compound	space group	method	formation energy [eV per atom]
Sr$_5$B$_3$O$_9$F	Cm	SevenNet-l3i5+D3(BJ) (machine-learned potential)	-3.03
Lu$_5$Ru$_4$In	P4/mmm	PET-OMat-S (machine-learned potential)	-0.49